First-principles data

- tetragonal gallium aluminum nitride (GaAl2N3) (space group I4/mmm, tetragonal), ε = +3% along [100], all other strain components zero: rev-vdW-DF2 (remark: doubtful) mean electron mass 0.35 m_e
- rhombohedral MgGeO3 (magnesium metagermanate) (space group R-3c, rhombohedral): mBJ mean electron mass 0.44 m_e
- tetragonal ordered Mg0.5Hg0.5S (space group P-4m2, tetragonal): MS2 mean electron mass 0.18 m_e
- tetragonal ordered Sc0.5Al0.5N (space group P-4m2, tetragonal): DFT (PBE) mean electron mass 0.66 m_e
- HgZn2S3 (space group P3m1): DFT (PBEsol) mean electron mass 0.10 m_e
- tetragonal TiSiC2 (space group P-4m2, tetragonal), under biaxial strain of -2% in the (110) plane: BLYP mean electron mass 0.53 m_e
- ceria (ceric oxide) (space group Fm-3m, cubic), +1% strain applied along the [111] axis: optB88-vdW mean electron mass 8.39 m_e
- antifluorite dilithium selenide, at a pressure of 8 GPa: vdW-DF-cx mean electron mass 0.35 m_e
- cubic cadmium(II) telluride, +3.6% biaxial strain in (001), no Poisson relaxation: PW91 mean electron mass 0.04 m_e; vs expt.: unstrained CdTe (F-43m): electron mass = 0.11 m_e (298 K)
- matlockite-type BaFCl (space group P4/nmm, tetragonal): PBE+D3 mean electron mass 0.54 m_e
- diamond (carbon): PBE+D4 mean electron mass 0.40 m_e; vs expt.: electron mass = 0.386 m_e (diamond, single crystal, conductivity, time-resolved cyclotron resonance)
- tetragonal GaAl2BN4 (space group I-42m, tetragonal), under biaxial strain of +1.6% in the (100) plane: DFT-LDA mean electron mass 0.38 m_e
- trigonal CaAlSiH (space group P3m1, trigonal), -3% biaxial strain in (0001), no Poisson relaxation: GLLB-SC mean electron mass 0.37 m_e
- hexagonal La2O2S (space group P-3m1), +1.5% biaxial strain in the (0001) plane: DFT (PBEsol) mean electron mass 0.94 m_e
- rutile magnesium difluoride, at a pressure of 2 GPa: PBE+D3(BJ) mean electron mass 0.53 m_e
- matlockite (PbFCl): DFT (PBEsol) mean electron mass 0.42 m_e
- tetragonal ordered Cd0.5Zn0.5Se (space group P-4m2, tetragonal): r²SCAN+SOC mean electron mass 0.11 m_e
- trigonal scandium aluminum nitride (Sc2AlN3) (space group P3m1, trigonal): AM05 mean electron mass 1.53 m_e
- NaCl-type calcium monosulfide, +1.5% biaxial strain in (001), no Poisson relaxation: DFT (PBE) (remark: doubtful) mean electron mass 0.44 m_e
- 3C-carborundum, +2% strain applied along the [110] axis: DFT (PBEsol) (remark: doubtful: the result may have an error that comes from the set-up or the analysis) mean electron mass 0.30 m_e; vs expt.: unstrained SiC (3C, F-43m): electron mass = 0.32 m_e (conductivity)
- trigonal HfSiC2 (space group P3m1, trigonal), +1% strain applied along the [1-100] axis: DFT (PBEsol) mean electron mass 0.33 m_e
- magnesite (MgCO3) (space group R-3c), -1% biaxial strain in the (0001) plane: TPSS mean electron mass 1.19 m_e
- tetragonal ordered In0.25Ga0.5Al0.25As (space group P-4m2, tetragonal): PBE+D3 (remark: doubtful: the gap is so narrow that the bands may be inverted) mean electron mass 0.02 m_e
- tetragonal BInN2 (space group I-42d, tetragonal): DFT-LDA mean electron mass 0.35 m_e